Computed values

We ran r2SCAN+rVV10//rev-vdW-DF2 on the reaction Rh(acac)(cod)* → Rh(cyclo[CH2CH2CHCHCH2CHCHCH])(acac)* + H* on Rh(211) precovered with 7.9 NH per nm² (1.78 nm² cell, acac: acetylacetonate, cod: 1,5-cyclooctadiene) (remark: the same calculation in rev-vdW-DF2 missed its lab check on clean surfaces' barriers; the surface itself rearranges; any barrier to entering the layer is left out; the slab's lower magnetic state isn't used) and found that its apparent activation energy relative to the gas-phase reactant is -0.30 eV.
We ran rev-vdW-DF2 on the elementary step CH3CH2OH(ads) → CH2CH2OH(ads) + H(ads) on Mo(110) at a toluene precoverage of 1.1 nm⁻² (periodic surface cell of 1.75 square nanometres) (remark: this method missed its lab check on clean surfaces' barriers; any barrier to entering the layer is left out) and found that its apparent activation energy relative to the gas-phase reactant is -0.11 eV.
When the dissociation of adsorbed NH3 into NH2* and H* on Ru(10-15) bearing 2.2 trimethylenemethane per nm² (1.35 nm² cell, tmm: trimethylenemethane) is calculated with r2SCAN+rVV10//rev-vdW-DF2 (remark: the same calculation in rev-vdW-DF2 missed its lab check on clean surfaces' barriers; the layer has a lower arrangement that the search missed; counts from the reactant's rearranged layer; the top may be too high, as its layer is in a higher form than the reactant's; the search may have missed a lower arrangement of the layer; any barrier to entering the layer is left out), the apparent activation energy relative to the gas-phase reactant is -0.20 eV.
We ran optB88-vdW//rev-vdW-DF2 on the reaction HCOOH* → COOH* + H* on Ir(211) precovered with 1.6 (EtCp) per nm² (1.82 nm² cell) (remark: the same calculation in rev-vdW-DF2 missed its lab check on clean surfaces' barriers; any barrier to entering the layer is left out) and found that its apparent activation energy relative to the gas-phase reactant is -0.75 eV.